RbNdMnTe3 (Cmcm) was studied in r²SCAN+rVV10, where its μ_net without 4f moments equals 0.00 μB per formula unit.
Within r2SCAN meta-GGA, hcp Dy is found to have a μ_net without 4f moments of 0.60 μB per formula unit, a magnetization μ₀M without 4f moments of 0.22 T and a degree of spin polarisation at the Fermi energy in per cent (4f moments omitted) of -1.
Within r2SCAN meta-GGA, OsSmBa2O6 (Fm-3m, cubic) is found to have a μ_net without 4f moments of 0.00 μB per formula unit.
Within r2SCAN meta-GGA, Cu5Nd5O13 (P2/m, monoclinic) is found to have a μ_net without 4f moments of 0.00 μB per formula unit.
Within r2SCAN meta-GGA, Rh3Sm7 (P63mc, hexagonal) is found to have a μ_net without 4f moments of 0.43 μB per formula unit and a magnetization μ₀M without 4f moments of 0.019 T.
Within r²SCAN+U, MnNiNd2O6 (P21/c, monoclinic) is found to have a μ_net without 4f moments of 5 μB per formula unit and a magnetization μ₀M without 4f moments of 0.51 T.
Within r2SCAN meta-GGA, MnPrSi2 (Cmcm, orthorhombic) is found to have a μ_net without 4f moments of 0.00 μB per formula unit.
NpPm3K3S8 (R-3m, rhombohedral) was studied in r²SCAN+rVV10, where its μ_net without 4f moments equals 0.00 μB per formula unit.
Cu2Pr2O5 (Pbam, orthorhombic) was studied in r2SCAN meta-GGA, where its μ_net without 4f moments equals 0.00 μB per formula unit.
Within r2SCAN meta-GGA, IrTm (Pm-3m, cubic) is found to have a μ_net without 4f moments of 0.05 μB per formula unit, a magnetization μ₀M without 4f moments of 0.016 T and a degree of spin polarisation at the Fermi energy in per cent (4f moments omitted) of 22.
ReDy3O7 (C2221, orthorhombic) was studied in r2SCAN meta-GGA, where its μ_net without 4f moments equals 0.00 μB per formula unit.
Within r2SCAN meta-GGA, TmFe6Sn6 (P6/mmm) is found to have a μ_net without 4f moments of 0.00 μB per formula unit.
Within r2SCAN meta-GGA, Co4DyB (P6/mmm, hexagonal) is found to have a μ_net without 4f moments of 4.46 μB per formula unit, a magnetization μ₀M without 4f moments of 0.71 T and a degree of spin polarisation at the Fermi energy in per cent (4f moments omitted) of -29.
Within r²SCAN+rVV10, NpTmTl2Se4 (P2/m, monoclinic) is found to have a μ_net without 4f moments of 0.00 μB per formula unit.
Within r2SCAN meta-GGA, InTm2 (P63/mmc, hexagonal) is found to have a μ_net without 4f moments of 0.61 μB per formula unit, a magnetization μ₀M without 4f moments of 0.089 T and a degree of spin polarisation at the Fermi energy in per cent (4f moments omitted) of 49.
Np3SmK4O12 (P-1, triclinic) was studied in r²SCAN+U, where its μ_net without 4f moments equals 2 μB per formula unit and its magnetization μ₀M without 4f moments equals 0.073 T.
Within r2SCAN meta-GGA, Fe2Tm3Ge3 (Cmcm, orthorhombic) is found to have a μ_net without 4f moments of 0.37 μB per formula unit, a magnetization μ₀M without 4f moments of 0.028 T and a degree of spin polarisation at the Fermi energy in per cent (4f moments omitted) of 10.
Within r²SCAN+U, quadruple perovskite SmCu3Mn4O12 (Im-3) (remark: 4f levels left out) is found to have a μ_net without 4f moments of 10.00 μB per formula unit, a magnetization μ₀M without 4f moments of 0.60 T and a degree of spin polarisation at the Fermi energy in per cent (4f moments omitted) of 100.
Within r²SCAN+U, Mn2NdBaO5 (P4/mmm, tetragonal) is found to have a μ_net without 4f moments of 0.00 μB per formula unit.
AmEr3S6 (P21/m, monoclinic) was studied in r2SCAN meta-GGA, where its μ_net without 4f moments equals 6 μB per formula unit and its magnetization μ₀M without 4f moments equals 0.30 T.
Within r2SCAN meta-GGA, Mn2Pr4As5 (P-3m1, trigonal) is found to have a μ_net without 4f moments of 0.00 μB per formula unit.
CoPm6Br10 (P-1, triclinic) was studied in r²SCAN+rVV10, where its μ_net without 4f moments equals 0.00 μB per formula unit.
Within r2SCAN meta-GGA, NpAcErO6 (P-31c, trigonal) is found to have a μ_net without 4f moments of 1 μB per formula unit and a magnetization μ₀M without 4f moments of 0.079 T.
Within r²SCAN+rVV10, PtTb7I12 (R-3, rhombohedral) is found to have a μ_net without 4f moments of 0.00 μB per formula unit.
Within r2SCAN meta-GGA, Mn2Er (P63/mmc, hexagonal) is found to have a μ_net without 4f moments of 0.00 μB per formula unit.
Within r²SCAN+U, pyrochlore V2Tm2O7 is found to have a μ_net without 4f moments of 2 μB per formula unit and a magnetization μ₀M without 4f moments of 0.19 T.
ErNiNpO6 (P-31c) was studied in r²SCAN+U, where its μ_net without 4f moments equals 0.00 μB per formula unit.
Within r2SCAN meta-GGA, GaCu2TbSr2O7 (Ima2, orthorhombic) is found to have a μ_net without 4f moments of 0.00 μB per formula unit.
Within r2SCAN meta-GGA, FeNdSi (P4/nmm, tetragonal) is found to have a μ_net without 4f moments of 0.00 μB per formula unit.
MnTbO4 (I41/amd, tetragonal) was studied in r²SCAN+U, where its μ_net without 4f moments equals 0.00 μB per formula unit.
In5CoNd (P4/mmm, tetragonal) was studied in r2SCAN meta-GGA, where its μ_net without 4f moments equals 0.00 μB per formula unit.
Within r2SCAN meta-GGA, Hg2Nd (P6/mmm, hexagonal) is found to have a μ_net without 4f moments of 0.00 μB per formula unit.